clean Ru(0001), surface Ru atom (bonded to H and 9 Ru, and to Si of the adsorbate; 0.1 Å above the adsorbate-free surface's top heavy atom) beside reacted SiH(NMe2)3 (split into C6H18N3Si (on Ru) and H (on Ru)), surface coverage 0.99 nm⁻² by r²SCAN ΔSCF on r²SCAN+rVV10 geometries (remark: its lab check passed, but had no case like this; other products may be lower) => Ru 3d5/2 core-level binding energy relative to EF (calibrated against one experimental peak) 279.67 eV, Ru 3d5/2 binding energy shift relative to the substrate peak -0.33 eV, ΔBE_initial(Ru 3d5/2) vs. substrate peak -0.38 eV, Ru 3d5/2 final-state shift vs. the substrate line 0.05 eV
low-cristobalite SiO₂ (101) facet terminated by single silanols at 4.9/nm², C atom (in C9H17HfN2O3; bonded to 3 H and N; one of 3 alike) of the adsorbed product of the step O-Hf(C5H5)(NMe2)2* + O3 → O-Hf(C5H5)(NMe2)(NMeCH2-OOOH)* (earlier: HfCp(NMe2)3 binds at O-H and loses NMe2 as HNMe2), surface coverage 0.61 nm⁻² by r²SCAN on r²SCAN+rVV10 geometries (remark: the product may have lower forms) => C Bader charge (ground state) 0.35 e, Q_Bader of C (final state, incl. core-hole charge) -0.78 e, ΔN_Bader of the adsorbate (core-hole state minus ground state, overestimates charge transfer) 0.10, peak-to-peak variation of the initial-state carbon 1s shift among like atoms 0.18 eV
the gas-phase ion-pair formation e⁻ + ZrFCl2 → ZrCl2⁺ + F⁻ + e⁻ by B2GP-PLYP-D3(BJ)//ωB97X-D3(BJ) (remark: not checked against measurements) => thermodynamic threshold (T = 0 K) 10.69 eV
β-Si3N4(0001) with 6.0 F and 6.0 NH per nm², C atom (in CH3; bonded to 3 H, and to Si of the surface) of reacted AlMe3 (split into C2H6AlF (with F from the slab, with no bond to the surface) and CH3 (on Si)), coverage 0.67 per nm² by PBEsol ΔSCF on r²SCAN+rVV10 geometries (remark: not checked against measurements; other products may be lower) => chemical shift of the carbon 1s binding energy relative to carbon bound to 3 H and Al in vapour-phase trimethylaluminium 0.25 eV
the aqueous equilibrium [Cu(H2O)4]⁺ + C2H8N2 ⇌ [Cu(C2H8N2)(H2O)]⁺ + 3 H2O, ligand, in any protonation state: ethylenediamine by r²SCAN-D4/SMD//B3LYP-D4 with no outer waters (remark: the same calculation in ωB97M-V/SMD missed its lab check; the method's mean absolute error on like measurements is 8.8 log units) => decadic logarithm of the complexation constant at 25 °C 12.9
amorphous In-Ga-Zn oxide (In:Ga:Zn = 1:4:1), O atom (bonded to 2 In and 1 Ga; to 2 In and 2 Ga without the defect; 2.75 Å from the defect) at interstitial H (charge -1; as H on metal; nearest metals Ga at 1.6 Å, Ga at 2.9 Å, Ga at 3.1 Å, In at 3.2 Å and In at 3.2 Å) by LAK on r²SCAN geometries (remark: such values missed their lab check; a learned potential made the glass; usually not the lowest form at this charge; includes a lasting rearrangement of the glass) => nuclear quadrupole coupling constant C_Q of ¹⁷O 5.37 MHz
fluorine-passivated Si(100)-2×1 surface with a single F on every dimer atom, Cl atom (bonded to Si of the surface) of reacted ZrCl4 (split into Cl3FZr (with F from the slab, on F) and Cl (on Si)), surface coverage 0.85 nm⁻² by r²SCAN on r²SCAN+rVV10 geometries (remark: other products may be lower) => Cl Bader charge (ground state) -0.72 e, Q_Bader of Cl (final state, incl. core-hole charge) -0.01 e, ΔN_Bader of the adsorbate (core-hole state minus ground state, overestimates charge transfer) 0.24
BuSH adsorbed on bare RuAl(110), associative (non-dissociative) adsorption at 1.00 nm⁻² by vdW-DF2 (remark: at best metastable, as a reacted form is lower in r2SCAN+rVV10) => length of the shortest adsorbate-to-surface S-Ru bond 2.45 Å